Calculated properties

We ran DFT (PBEsol) on Mn2CrSnS6 (R3) and found that its net spin moment is 0.96 Bohr magnetons per atom.
We ran r2SCAN meta-GGA on MoZnO2 (R-3m) and found that its a-axis lattice constant is 2.795 Å, its cell length c is 20.78 Å, its D_calc is 6.848 g/cm3 and its mean nearest-neighbor separation is 2.097 Å.
We ran r2SCAN+D3(BJ) on IBr3 (P-1) and found that its volume per atom is 34.9 Å³ per atom.
When ω-molybdenum is calculated with DFT-LDA, the electronic density of states near the Fermi level (within about 0.2 eV) is 1.273 states/eV per atom and the average electron speed at the Fermi level is 4.375 10⁵ m/s.
We ran DFT (PBEsol) on Au3 Bi2 K1 Rb2 (R-3m) and found that its hole effective mass (harmonic mean over directions) is 0.406 m_0.
When Mg1 Se2 Te4 Zn5 (P3m1) (+1.2% biaxial strain in the (0001) plane) is calculated with HSE06 hybrid DFT, the calculated minimum vertical band gap is 1.695 eV, the hole effective mass (harmonic mean over directions) is 0.353 m_0, the E_strain is 2.146 meV atom⁻¹ and the half-trace of the in-plane stress tensor (compression negative) is 1.131 GPa.
When Gd1 H1 O1 (R-3m) is calculated with r2SCAN meta-GGA, the hole effective mass (harmonic mean over directions) is 0.840 m_0 and the maximum spin magnetic moment on a single atom is 6.752 μ_B.
We ran MACE-MPA-0 (machine-learned potential) on ordered Cs₀.₅Na₂Li₀.₅Bi (P3m1) and found that its volume per atom is 36.7 Å³ per atom.
When Cu1 O8 S2 Zn1 (C2/m) (+0.75% biaxial strain in the (001) plane) is calculated with r2SCAN meta-GGA, the net spin moment is 0.08 Bohr magnetons per atom.
When magnesium phosphide (C2/m) (-0.8% biaxial strain in the (001) plane) is calculated with mBEEF, the calculated minimum vertical band gap is 2.628 eV. Experimentally, unstrained Mg3P2 (Ia-3) has a band gap of 1.6 eV (approximate value).
When C3 Ge2 S3 Si1 Zn3 (P31c) is calculated with DFT-LDA (remark: doubtful: it includes the strain energy of another functional's geometry), the energy relative to the P31m ordering with 67% unlike pairs is 1.981 meV atom⁻¹.
We ran HSE06 hybrid DFT on Mg3 Se4 Te2 Zn3 (P3m1) (on the lattice of Mg3Cd3Se4Te2) and found that its effective mass of electrons is 0.15 m_0.